First-principles data

crystal & system & method & remark & result \\
\hline
the gas-phase dissociative ionization e⁻ + TaCl4(Me-amd) → TaCl4⁺ + Me-amd + 2 e⁻ & Me-amd: N,N'-dimethylacetamidinato & ωB97M-V//ωB97X-D3(BJ) & not checked against measurements & thermochemical onset at 0 K 11.26 eV \\
In(OH)2(H2O)-PH2 + HO2⁻ reaction in aqueous solution (In–P bond oxidation, InP cluster model) & explicit solvation by 3 extra waters, 1 molar etchant, oxidation in more than one elementary step & PBE0-D3(BJ)/SMD//B3LYP-D4 & this method missed its lab check; in ωB97M-V/SMD it lies below a neighboring minimum, so is no barrier from that side; includes the metal's uptake of water; the metal may hold too few waters & relative free energy of TS2 at 25 °C (In-O bond formation, separated reactants taken as zero) -342.0 kJ/mol \\
Zn substituting for Al at the coincidence interface of Al-terminated θ-CuAl2(001) with TiN(001) & A = 0.72 nm² per solute, coincidence lattice of 1:4 surface meshes, azimuthal rotation 0°, TiN strained by 0.3% and 0.3% & RPBE & not checked against measurements; an idealized interface, with no sites tried inside the TiN & segregation energy at the most stable site, relative to a substitutional site in bulk CuAl2 (negative = favorable segregation) 0.00 eV \\
cyclo[CH2CH2CHCHCH] adsorbed on Ir(100) & - & rev-vdW-DF2 & this method missed its lab check & reaction energy of formation from gaseous CH4 and gaseous H2 3.12 eV \\
single Ta adatom on clean α-Al2O3(0001) & - & r²SCAN+rVV10 & this method missed its lab check on barriers; assumes that the spin changes freely along the path & Ed (hopping, easiest direction) 1.237 eV \\
gas-phase ion-pair formation e⁻ + Sc(allyl)3 → Sc(allyl)2⁺ + allyl⁻ + e⁻ & - & B2GP-PLYP-D3(BJ)//ωB97X-D3(BJ) & not checked against measurements & thermochemical onset at 0 K 7.87 eV \\
Ni(111) with one atom added on the surface & reaction NiCl2* + CO(g) → NiCl2(CO)* at the added Ni atom (originally bonded to 3 Ni), A = 1.30 nm² per surface cell & r²SCAN+rVV10 & not checked against measurements; a state may be metastable & reaction energy of the ligand's uptake -1.87 eV \\
PH3 adsorbed on 4H-SiC(000-1), with one H on each top C atom & coverage 1.02 per nm², intact & RPBE-D3//r²SCAN+rVV10 & not checked against measurements & adsorption energy E_ads (negative = exothermic) -0.19 eV \\
reaction Si2Cl6* → 2 SiCl3* on Si-terminated tetragonal MoSi2(112) precovered with 1.8 C6H6 per nm² & lateral cell area: 1.65 nm² & rev-vdW-DF2 & this method missed its lab check on clean surfaces' barriers; only an estimate, as no saddle converged; further bonds break past the saddle & ETS − EIS, with the adsorbed reactant as initial state 1.05 eV; transition-state energy relative to the gas-phase reactant 0.31 eV \\
ZrF4 (β polymorph), (-111) surface & ligand transfer F* + HCOOH → HCOO* + HF, which hands HCOO to a top Zr atom (originally bonded to 6 F), A = 1.80 nm² per surface cell & rev-vdW-DF2//r²SCAN+rVV10 & r2SCAN+rVV10 missed its lab check on barriers; the barrier may be largely the molecule's release from another site; the product has a lower form; the saddle may be that of another motion & overall activation energy with desorption included, taken as the largest climb from any state to a later one 1.64 eV \\
near-interface V_Ga, fully strained (pseudomorphic) Al0.5Ga0.5N on GaN(0001) & interface 2: N-polar GaN(000-1) in contact with Al0.5Ga0.5N, site 1.0 Å into Al0.5Ga0.5N with 4 N neighbours & HSE06 & one site in one model; the defect moves or rebonds away from this site & M_tot (spin) for charge state +2 1 μB; minimum nitrogen–nitrogen separation across the vacancy in the +2 charge state 1.42 Å; largest Hirshfeld-projected spin on any one atom, an N atom, charge state +2 0.59 μB \\
boundary diffusion of Ti in hcp Ru along the (10-13)[1-210] symmetric tilt boundary & - & r2SCAN & this method missed its lab check & ΔE for moving the solute from its most stable bulk Ru site to the segregation site (negative = downhill) -0.43 eV \\
solid Fe(C8H7F3NOS)2(OtBu) (C8H7F3NOS has SMILES Cc1nc(C=C([O-])C(F)(F)F)sc1C) & 2 formula units per primitive cell of the P-1 molecular crystal & rev-vdW-DF2 & this method missed its lab check on differences between like compounds & ΔZPE of sublimation -5.1 kJ/mol \\
a-In-Zn-O (cation ratio In:Zn = 1:1) & O atom (bonded to 1 In and 3 Zn; 3.33 Å from the defect) at interstitial H (charge -1; as a hydroxyl; nearest metals Zn at 2.4 Å, Zn at 2.5 Å, Zn at 2.6 Å, Zn at 2.8 Å and In at 3.3 Å) & r2SCAN & such values missed their lab check; a learned potential made the glass; it may ionize in a larger cell; metals trap two of the electrons, and in HSE06 such forms are almost never as stable as charge +1 & ¹⁷O QCC (C_Q) 3.06 MHz; ηQ 0.59 \\
an extra S atom in amorphous TiSi & mean over cells, without zero-point energy & PBEsol on rescaled r²SCAN geometries & not checked against measurements; a site's energy may be too low, if the glass itself settled; a most stable site has a host atom moved to another place, and a lower one may have been missed; one hop may have a higher saddle; an unconverged hop may be higher; for H in metallic glasses such barriers are mostly above the measured ones; a learned potential made the glass & Ea,diff 2.80 eV \\
Nb adatom on free-standing 1H-MoTe2 monolayer with a Mo monovacancy & saddle-point geometry for through-sheet diffusion & r²SCAN+rVV10 & - & distance from the sheet's mid-plane 2.14 Å; QB(Nb) 0.99 e; Hirshfeld magnetic moment of Nb 1.93 μB; net spin magnetization 3 μB; nearest-neighbor Nb–Te distance 2.61 Å; energy penalty for distorting the sheet 1.52 eV \\